beta-Ga2O3 (space group C2/m), Pb on Ga's site, on the Ga site with 6 O neighbours at a mean 2.00 Å, net spin 0 μB at charge +1 and 1 μB at charge 0 by DD-r2SCAN (remark: one charge is never the lowest (negative U); from an extrapolated curve; such barriers missed their lab check, and real ones can be far lower) => height of the crossing point above the initial-state minimum in the configuration coordinate diagram, electron capture at q = +1 0.00 eV, Marcus barrier for electron capture in charge state +1 0.00 eV
wurtzite GaN (space group P63mc), Mn on Ga's site next to a vacancy of N, net spin 5 μB at charge 0 and 4 μB at charge -1 by HSE (remark: such barriers missed their lab check, and real ones can be far lower) => height of the crossing point above the initial-state minimum in the configuration coordinate diagram, electron capture at q = 0 0.12 eV, Marcus barrier for electron capture in charge state 0 0.12 eV, hole capture barrier Eb (classical, CCD, initial charge state q = -1) 2.37 eV, Eb (Marcus), hole capture, q = -1 1.97 eV